Simulation summary

Compound & Symmetry & Case & Functional & Remark & Result \\
\hline
Si & - & (Al$_\text{Si}$ + Au$_\text{Si}$) complex, charge +1, spin 1/2, about Cs symmetry, nucleus: Si with 3 Si at 2.34 to 2.36 Å and 1 Al at 2.42 Å, 6.13 Å from the atom with the most spin & DD-PBE0 on HSE06 geometries & - & Voronoi spin population of the atom 0.038 electrons \\
β-Si3N4 & P63/m & interstitial Ti, charge 0, spin 1, about Ci symmetry, nucleus: Si with 4 N at 1.72 to 1.76 Å, 2.8 Å from the atom with the most spin, mean of 2 alike & PBEsol on HSE06 geometries & this charge is never the stable one & Voronoi spin population of the atom 0.031 electrons \\
4H-SiC & - & (Vac$_\text{C}$ + Vac$_\text{Si}$) complex, 4H polytype, charge -1, spin 1/2, on the quasi-cubic site of C and the quasi-cubic site of Si, about Cs symmetry, nucleus: Si with 4 C at 1.80 to 1.92 Å, 4.84 Å from the atom with the most spin, mean of 2 alike & PBEsol on HSE06 geometries & a mean over unlike nuclei or directions & Voronoi spin population of the atom 0.007 electrons \\
Si2N2O & Cmc21 & Fe on Si's site, charge -1, spin 5/2, about C1 symmetry, nucleus: Si with 1 O at 1.63 Å and 3 N at 1.67 to 1.74 Å, 2.98 Å from the atom with the most spin, mean of 2 alike & DFT-HSE06 & - & Voronoi spin population of the atom 0.014 electrons; atomic s spin population ρ$_s$ (PAW sphere) 0.002 electrons; p-orbital spin population in the atom's PAW sphere 0.004 electrons; d contribution to the site's PAW-sphere spin magnetisation 0.005 electrons \\
bixbyite In2O3 & Ia-3 & N on O's site next to interstitial F, charge -1, spin 1/2, about C1 symmetry, nucleus: In with 5 O at 2.14 to 2.29 Å and 1 N at 2.18 Å, 2.18 Å from the atom with the most spin & r²SCAN on HSE06 geometries & a lower, rearranged state exists & Voronoi spin population of the atom -0.006 electrons \\
monoclinic HfO2 & P21/c & In on Hf's site, charge +1, spin 1, about C1 symmetry, nucleus: In with 7 O at 2.08 to 2.50 Å, part of the defect, 2.21 Å from the atom with the most spin & r²SCAN on HSE06 geometries & a lower, rearranged state exists & Voronoi spin population of the atom -0.003 electrons \\
AlN & - & Si$_\text{N}$ defect, charge +2, spin 3/2, about C3v symmetry, nucleus: Al with 4 N at 1.85 to 1.94 Å and 1 Al at 2.61 Å, 4.6 Å from the atom with the most spin, mean of 3 alike & r²SCAN on HSE06 geometries & - & Voronoi spin population of the atom 0.010 electrons \\
zinc-blende SiGe & F-43m & vacancy of Ge, an ordered alloy, charge -2, spin 1, about D2d symmetry, nucleus: Ge with 4 Si at 2.40 to 2.43 Å, 2.43 Å from the atom with the most spin, mean of 8 alike & DD-PBE0 on HSE06 geometries & a lower, rearranged state exists; the state is in doubt & Voronoi spin population of the atom 0.023 electrons \\
low quartz (SiO$_2$) & - & N$_\text{i}$ defect, charge 0, spin 1/2, about C1 symmetry, nucleus: Si with 4 O at 1.61 Å, 3.73 Å from the atom with the most spin & PBEsol on HSE06 geometries & - & Voronoi spin population of the atom 0.001 electrons \\
rutile TiO$_2$ & - & Vac$_\text{O}$ defect, charge 0, spin 1, about C1 symmetry, nucleus: O with 3 Ti at 1.87 to 2.00 Å, 4.04 Å from the atom with the most spin & r²SCAN on HSE06 geometries & - & Voronoi spin population of the atom 0.011 electrons \\
cubic Y2O3 & Ia-3 & interstitial O, charge +1, spin 1/2, about C1 symmetry, nucleus: Y with 6 O at 2.16 to 2.32 Å, 2.29 Å from the atom with the most spin & r²SCAN on HSE06 geometries & - & Voronoi spin population of the atom -0.006 electrons \\
zinc-blende GaP & F-43m & vacancy of Ga, charge -2, spin 1/2, about C3v symmetry, nucleus: Ga with 4 P at 2.33 to 2.40 Å, 5.8 Å from the atom with the most spin, mean of 3 alike & DFT-HSE06 & - & Voronoi spin population of the atom 0.010 electrons; atomic s spin population ρ$_s$ (PAW sphere) 0.002 electrons; p-orbital spin population in the atom's PAW sphere 0.008 electrons; d contribution to the site's PAW-sphere spin magnetisation 0.002 electrons \\
InP & - & (Vac$_\text{In}$ + Vac$_\text{P}$) complex, charge -1, spin 1/2, about C3v symmetry, nucleus: In with 4 P at 2.55 to 2.58 Å, 4.06 Å from the atom with the most spin, mean of 3 alike & PBEsol on HSE06 geometries & this charge is never the stable one & Voronoi spin population of the atom 0.009 electrons \\
GaAs & - & Cl$_\text{As}$ defect, charge +1, spin 1/2, about C3v symmetry, nucleus: Ga with 3 As at 2.45 to 2.46 Å, with the most spin & PBEsol on HSE06 geometries & this charge is never the stable one & Voronoi spin population of the atom 0.295 electrons \\
C & Fd-3m & vacancy of C next to interstitial H, charge -1, spin 1, about C3v symmetry, nucleus: C with 4 C at 1.49 to 1.55 Å, 1.49 Å from the atom with the most spin, mean of 3 alike & r²SCAN on HSE06 geometries & - & Voronoi spin population of the atom -0.009 electrons \\
diamond-cubic Ge & Fd-3m & interstitial Ge, at the measured lattice, charge +1, spin 1/2, about Cs symmetry, nucleus: Ge with 4 Ge at 2.41 to 2.45 Å, 2.41 Å from the atom with the most spin & PBEsol on HSE06 geometries & this charge is never the stable one & Voronoi spin population of the atom 0.047 electrons \\